Calculated properties

Br₂FGd (space group P6₃/mmc, #194)
functional: r2SCAN+rVV10
valence band edge splitting ΔE_v between spin channels: 0.03 eV
CBM offset between the two spin channels: 0.68 eV

FeTaZr (space group Amm2, #38)
functional: DFT (r2SCAN)
Zr 4d PDOS per atom integrated over occupied states: 3.1
E_F-referenced center of mass of the occupied Zr 4d partial DOS: -1.72 eV
Ta 5d PDOS per atom integrated over occupied states: 4.1
E_F-referenced center of mass of the occupied Ta 5d partial DOS: -1.94 eV
Fe 3d PDOS per atom integrated over occupied states: 6.7
E_F-referenced center of mass of the occupied Fe 3d partial DOS: -2.31 eV

Co₂Sn₃Ti₃ (space group P6̄2m, #189)
functional: DFT (r2SCAN)
C_abs/V of a small sphere in water (400–700 nm): 11 μm²/μm³
C_abs/V of a small sphere in water (700–1350 nm): 4.6 μm²/μm³

AgGa₂Sc₈ (space group C2/m, #12)
functional: DFT (r2SCAN)
E_form: -0.27 eV atom⁻¹

Ir₆MnNi (space group P4/mmm, #123)
functional: DFT (r2SCAN)
absolute value of eQV_zz/h at the nickel nucleus: 1.28 MHz
highest NQR transition frequency for Ni: 0.641 MHz

Ba₂MnTe₃ (space group Pnma, #62)
functional: r2SCAN+rVV10 shifted to the HSE06 gap
long-wavelength limit of the optical refractive index n_∞: 2.51
electronic part of the relative permittivity (ε_el): 6.31
index of refraction n for 589 nm light: 2.78
birefringence in the long-wavelength limit: 0.019
refractive-index anisotropy at 589 nm: 0.030
E_onset (direct absorption, α = 1/μm): 2.46 eV

FeNiIrZn (space group I-4m2)
functional: DFT (r2SCAN)
cell volume per atom: 12.6 Å³ per atom

Ga₃Si₂Y₂ (space group C2/m, #12)
functional: DFT (r2SCAN)
interband contribution to ε_2 at 3 eV: 19
interband contribution to ε_2 at 5 eV: 8.0

zircon-type gadolinium vanadate
functional: DFT (r2SCAN)
in-plane electron effective mass m*_ab: 1.4 m_0
electron mass parallel to the c-axis: 1.1 m_0

Be₂F₈GaNa (space group C2/m, #12)
functional: DFT (r2SCAN)
absolute value of eQV_zz/h at the beryllium nucleus: 0.617 MHz
highest NQR transition frequency for Be: 0.309 MHz
electric field gradient V_zz at Ga: -2.28 ×10²¹ V/m²
EFG asymmetry (Ga): 0.00
absolute value of eQV_zz/h at the gallium nucleus: 9.42 MHz
highest NQR transition frequency for Ga: 4.71 MHz

MgCdSe2 (space group P-4m2)
functional: GW (G0W0@r2SCAN)
calculated direct gap E_g^dir: 3.08 eV
quasiparticle renormalization factor Z at the VBM: 0.78
CBM quasiparticle weight Z: 0.81
calculated fundamental gap including spin–orbit effects: 2.96 eV
calculated minimum direct band gap with spin-orbit coupling: 2.96 eV

PdSc₂Si (space group Amm2, #38)
functional: DFT (r2SCAN)
Sc 3d PDOS per atom integrated over occupied states: 1.8
E_F-referenced center of mass of the occupied Sc 3d partial DOS: -2.02 eV
Pd 4d PDOS per atom integrated over occupied states: 9.2
E_F-referenced center of mass of the occupied Pd 4d partial DOS: -3.80 eV
Si 3p PDOS per atom integrated over occupied states: 3.4
E_F-referenced center of mass of the occupied Si 3p partial DOS: -2.65 eV

AgCd₂CoF₈ (space group Cmmm, #65)
functional: r2SCAN+U
unscreened plasma frequency: 0.42 eV
Fermi-surface rms average of v_F: 1.19 ×10⁵ m/s
ρ_0λ product: 374 ×10⁻¹⁶ Ω m²
lowest Drude plasma frequency: 0.07 eV
max. plasma freq.: 0.71 eV
figure of merit ρλ along the optimal transport axis: 131 ×10⁻¹⁶ Ω m²

Li2Ti2CoIrSi2 (space group P-4m2)
functional: r2SCAN with spin–orbit coupling
magnitude of the valence-band spin splitting: 5 meV
VB spin-splitting coefficient α: 0.11 eV Å
spin splitting Δ_CB: 1 meV
spin-splitting coefficient α_CB: 0.06 eV Å

Br₁₂NiSc₇ (space group R3̄, #148)
functional: r2SCAN+rVV10
electric field gradient V_zz at Ni: -0.72 ×10²¹ V/m²
EFG asymmetry (Ni): 0.00
absolute value of eQV_zz/h at the nickel nucleus: 2.82 MHz
highest NQR transition frequency for Ni: 1.41 MHz

CaY (space group R-3m)
functional: DFT (r2SCAN)
DOS at E_F: 0.85 per eV per atom

F₁₂MgRb₂V₃ (space group C2/m, #12)
functional: r2SCAN+U
3d-projected local density of states at the Fermi level per eV per vanadium atom: 1.40
2p-projected local density of states at the Fermi level per eV per fluorine atom: 0.042

K2PtTeSe (space group Imm2)
functional: r2SCAN+rVV10
calculated electronic band gap: 1.09 eV

BaBi2Mo4O16 (space group C2/c)
functional: DFT (r2SCAN)
effective hole mass parallel to a: 1.1 m_0
hole eff. mass (b direction): 3.1 m_0

lanthanum titanium oxynitride (LaTiO₂N) (space group P2₁, #4)
functional: DFT (r2SCAN)
avg. Bader charge (La): 2.08 e
avg. Bader charge (Ti): 2.19 e
avg. Bader charge (O): -1.34 e
avg. Bader charge (N): -1.59 e

Hf₅Ti (space group P6̄2m, #189)
functional: DFT (r2SCAN)
average Bader volume per Hf atom: 22.8 Å3
average Bader volume per Ti atom: 15.0 Å3

Cl₈Pu₂Sn (space group C2/m, #12), 119Sn Mössbauer resonance
functional: r2SCAN+rVV10
isomeric shift of Sn referred to CaSnO₃ or SnO₂: 4.35 mm/s
QS(Sn): -0.66 mm/s
electric field gradient V_zz at Sn: 7.97 ×10²¹ V/m²
EFG asymmetry (Sn): 0.02

AcNaPb₂S₄ (space group I4/mmm, #139)
functional: r2SCAN+rVV10
cell volume per atom: 26.4 Å³ per atom

F₆RhSn (space group P1̄, #2)
functional: DFT (r2SCAN)
effective electron mass at 6° to the c direction: 1.7 m_0
electron effective mass in a direction tilted 8 degrees from the a axis: 2.9 m_0
conduction-band effective mass 9° off the ac-plane normal: 5.3 m_0